DFT results

| compound | space group | system | method | remark | result |
|---|---|---|---|---|---|
| C5WZr4 | R-3m | neutral zirconium-site vacancy (site 2 of 2), 30-atom host supercell | WC | - | DOS within ~0.4 eV of EF 0.391 states/eV per atom |
| MoP4TaW2 | Pmm2 | - | PBEsol | - | DOS within ~0.4 eV of EF 0.406 states/eV per atom |
| AsGa3PSb | P3m1 | substitutional silicon impurity at the antimony site, substitution level 1/4 | PBE | - | DOS within ~0.4 eV of EF 0.091 states/eV per atom |
| 2H-S2Ta | - | - | MS2 | doubtful | DOS within ~0.4 eV of EF 0.601 states/eV per atom |
| CNTaTi | R3m | substitutional niobium impurity at the tantalum site, substitution level 1/7 | rev-vdW-DF2 | - | DOS within ~0.4 eV of EF 0.330 states/eV per atom |
| Al10MoTi | P312 | substitutional mercury impurity at the aluminum site (site 4 of 5), substitution level 1/30 | r²SCAN | doubtful | DOS within ~0.4 eV of EF 0.487 states/eV per atom |
| NiPdSi | P31m | - | AM05 | - | DOS within ~0.4 eV of EF 0.256 states/eV per atom |
| AlAsInSb | R3m | substitutional phosphorus impurity at the arsenic site, substitution level 1/7 | PBE | - | DOS within ~0.4 eV of EF 0.064 states/eV per atom |
| AgAu7Zn8 | Pm-3m | - | PBE | - | DOS within ~0.4 eV of EF 0.238 states/eV per atom; excess enthalpy over a mechanical mixture of Pm-3m AgZn and Pm-3m AuZn -2.613 meV atom⁻¹ |
| MoSe8Ta3 | Cm | substitutional phosphorus impurity at the selenium site (site 7 of 8), dopant: P, 6.25% | optB88-vdW | doubtful: the cells may differ in a second way, such as a distortion that only some of them made, so their differences needn't come from the stated change | DOS within ~0.4 eV of EF 0.558 states/eV per atom |
| Sn3CGe2 | P3m1 | neutral Ge interstitial, 24-atom cell | PBEsol | - | DOS within ~0.4 eV of EF 0.279 states/eV per atom |
| CoGe2Ni(100) surface | Pmn21 | slab thickness = 3.4 Å | PBE | - | DOS within ~0.4 eV of EF 0.802 states/eV per atom |
| Ge2Ni5Pt3Si2 | P3m1 | substitutional zinc impurity at the platinum site (next to 3 Ge, 3 Ni, 3 Pt and 1 Si), dopant: Zn, 16.7% | rSCAN | - | DOS within ~0.4 eV of EF 0.370 states/eV per atom |
| Si3CGe2 | Cm | - | PBE | - | DOS within ~0.4 eV of EF 0.089 states/eV per atom |
| Sn2Ge3Si3 | P1 | - | PBE | - | DOS within ~0.4 eV of EF 0.060 states/eV per atom |
| Se2Te2TiW | P3m1 | - | LDA | - | DOS within ~0.4 eV of EF 0.456 states/eV per atom |